At the harmonic transition-state theory on RPBE//rev-vdW-DF2 level, surface decomposition of SiHI2* to SiHI* + I* on the Si termination of NiSi2(111) shows a log10 of the forward rate constant in s⁻¹ (200 °C) of 5.5, a log10 of the forward rate constant in s⁻¹ (300 °C) of 6.7, a log10 of the forward rate constant in s⁻¹ (400 °C) of 7.6 and a log10 of the backward rate constant in s⁻¹ (300 °C, per site at unit coverages) of 5.8. According to harmonic transition-state theory on RPBE//rev-vdW-DF2, the conversion of surface-bound N(CH3)2 and H2O into surface-bound HN(CH3)2 and OH on Mo(111) has a log10 of the forward rate constant in s⁻¹ (200 °C, per site at unit coverages) of 8.9, a log10 of the forward rate constant in s⁻¹ (300 °C, per site at unit coverages) of 9.4, a log10 of the forward rate constant in s⁻¹ (400 °C, per site at unit coverages) of 9.8 and a log10 of the backward rate constant in s⁻¹ (300 °C, per site at unit coverages) of 4.4.